a-In–Ga–Zn–O with cation ratio In:Ga:Zn = 3:1:2, O atom (bonded to 1 In, 1 Ga and 2 Zn; 2.60 Å from the defect) at interstitial H (charge +1; as a hydroxyl; nearest metals In at 2.4 Å, In at 2.4 Å, Ga at 2.4 Å, Zn at 2.6 Å and Zn at 3.2 Å) | LAK on r²SCAN geometries (remark: such values missed their lab check; a learned potential made the glass) | NQCC C_Q for ¹⁷O: -4.14 MHz
one H atom on free-standing monolayer h-BN with a four-atom hole (one N and its three neighbours) whose 6 rim atoms each carry one H, where it lands | rev-vdW-DF2 on r²SCAN+rVV10 geometries | total magnetization: 1 μ_B
gaseous Si(OMe)3(Me-amd), name: (N,N'-dimethylacetamidinato)trimethoxysilane | ωB97M-V//ωB97X-D3(BJ) (remark: the ion is at best metastable) | C 2p contribution to the orbital occupied by the extra electron at the optimized anion geometry: 44 % | N 2p contribution to the orbital occupied by the extra electron at the optimized anion geometry: 26 % | H 1s contribution to the orbital occupied by the extra electron at the optimized anion geometry: 10 % | C 2s contribution to the orbital occupied by the extra electron at the optimized anion geometry: 6 % | Si 3p contribution to the orbital occupied by the extra electron at the optimized anion geometry: 4 % | weight of the relaxed anion's excess-electron orbital outside the span of the occupied free-atom shells: 8 %
a-Si3N4 (4.3 F nm⁻², 4.3 NH nm⁻²), etch step (*N)2(*NH)SiF + COF2(g) → (*N)2SiF2 + *NH(COF) (COF2 breaking the Si-N back bond (to *NH)), at the Si that starts bonded to F at 1.59, N at 1.69, N at 1.80 and N at 1.84 Å, whose 1.69 Å bond breaks, 1.16 nm² cell | r²SCAN+rVV10 (remark: one patch of a glass that a learned potential made; one site of one small amorphous model; the surface is metastable, as it has a lower form) | zero-point vibrational energy (ZPVE) correction to the barrier height from the adsorbed state: 0.00 eV | ΔE_ZPE of the transition state vs. separated reactants: 0.03 eV | zero-point vibrational energy (ZPVE) correction to the pre-reaction adsorption energy: 0.03 eV
θ-TaN(0001), with a full layer of NH in the places of the next N, Si atom (in C3H9Si; bonded to 3 C, and to N of the surface) of the adsorbed product of the step N-H* + SiMe3(NMe2) → N-SiMe3* + HNMe2, coverage 1.12 per nm² | r²SCAN+rVV10 (remark: an idealized termination; the program warned about the relaxation's electronic state; the product may have lower forms) | length of the Si–C bond: 1.89 Å | adsorbate–surface Si–N bond length: 1.73 Å | vertical distance above the highest heavy atom of the adsorbate-free surface: 1.9 Å
hydroxylated monoclinic HfO2(-111), with 2.3 terminal OH and 2.3 bridging OH per nm², surface O atom (bonded to 3 Hf, and to Ga of the adsorbate; 1.4 Å below the adsorbate-free surface's top heavy atom) beside the adsorbed product of the step O-H* + Ga(NMe2)3 → O-Ga(NMe2)2* + HNMe2, coverage 0.76 per nm² | r²SCAN ΔSCF on r²SCAN+rVV10 geometries (remark: its lab check passed, but had no case like this; the product may have lower forms) | binding energy Eb of the oxygen 1s level with respect to the vacuum level of the surface without adsorbates (calibrated to one measured line): 535.23 eV | O 1s core-level shift with respect to the substrate line: 0.03 eV | O 1s XPS shift due to initial-state effects, measured from the substrate's own peak: -0.12 eV | ΔBE_final(O 1s) vs. substrate peak: 0.15 eV
monoclinic ZrO2, substitutional Rh on the Zr site (Rh_Zr), charge +2, spin 3/2, about C1 symmetry, nucleus: O with 1 Rh at 1.83 Å and 2 Zr at 2.29 to 2.56 Å, 1.83 Å from the atom with the most spin | HSE06 hybrid DFT (remark: a lower, rearranged state exists) | PAW-sphere p spin population of the atom: 0.463 electrons
hydroxylated anatase TiO2(001) surface (4.7 terminal OH/nm²), C atom (bonded to H and 2 C; one of 4 alike) of intact adsorbed benzotriazole, coverage 0.78 per nm² | r²SCAN+rVV10 (remark: the real surface's full reconstruction is left out) | length of the C–H bond: 1.08 Å | shortest C–C bond length: 1.38 Å | maximum bond distance r_max(C–C): 1.40 Å | vertical distance above the highest heavy atom of the adsorbate-free surface: 2.7 Å
the sublimation 1/2 Li2(C11H25N2Si)2(s) → LiC11H25N2Si(g) (C11H25N2Si has SMILES CC(C)[N-][Si](C)(C)CN1CCCCC1), molecular crystal, space group C2/c, 2 formula units per primitive cell | r²SCAN+rVV10//rev-vdW-DF2 (remark: the same calculation in rev-vdW-DF2 missed its lab check on differences between like compounds) | magnitude of the static lattice energy (vibrations neglected): 179.1 kJ mol⁻¹ | enthalpy of sublimation at 298 K, estimated as the static sublimation energy minus 2RT: 174.2 kJ mol⁻¹
dehydrated amorphous SiO2 with strained, exposed Si sites and 1.4 free OH/nm², C atom (in C2H6Al; bonded to 3 H and Al; one of 2 alike) of the adsorbed product of the step O-H* + AlMe3 → O-AlMe2* + CH4, coverage 0.69 per nm² | r²SCAN ΔSCF on r²SCAN+rVV10 geometries (remark: its lab check passed, but had no case like this; one small patch, and a learned potential made the glass; the surface is metastable, as it has a lower form; the product may have lower forms) | binding energy Eb of the carbon 1s level with respect to the vacuum level of the surface without adsorbates (calibrated to one measured line): 288.67 eV
clean rhodium (111) surface, ordered monolayer of the thiol C7H8S (R-SH → RS* + ½ H2, R = benzyl), 4.6 molecules per nm², 2 per cell | BEEF-vdW on rev-vdW-DF2 geometries (remark: this kind of calculation missed its lab check; such changes were mostly too negative) | ΔWF upon coating: -1.44 eV
amorphous In-Ga oxide (In:Ga = 2:1), O atom (of a hydroxyl; neighbours Ga at 1.89 Å (which has 4 O), In at 2.33 Å (6 O), In at 2.35 Å (6 O); H at 1.003 Å; 1.0 Å from the defect) at interstitial H (charge +1; as a hydroxyl; nearest metals Ga at 2.3 Å, In at 2.4 Å, Ga at 2.6 Å, In at 3.0 Å and In at 3.4 Å) | r2SCAN meta-GGA (remark: not checked against measurements; a learned potential made the glass; without the cell's charged background, about 0.2 eV higher per unit of positive charge; with the core hole its sign may differ) | initial-state contribution to the O 1s binding energy shift from the average over O atoms in the defect-free film: 0.82 eV | initial-state chemical shift of the O 1s XPS binding energy from the same atom's defect-free value: 1.17 eV